Simulation summary

compound	functional	remark	result
Σ75 (7-51)[11-2] symmetric tilt grain boundary in rock-salt HfN	DFT (r2SCAN)	-	shortest Hf-Hf distance 3.04 Å; shortest Hf-N distance 2.04 Å; shortest N-N distance 2.81 Å
(2̄12)-oriented twin boundary within monoclinic HfO₂	DFT (r2SCAN)	may depend on the cell's size	shortest Hf-Hf distance 3.06 Å; shortest Hf-O distance 1.98 Å; shortest O-O distance 2.42 Å
cubic Laves phase Zn₂Hf	rev-vdW-DF2	-	shortest Hf-Hf distance 3.162 Å; shortest Hf-Zn distance 3.028 Å; shortest Zn-Zn distance 2.582 Å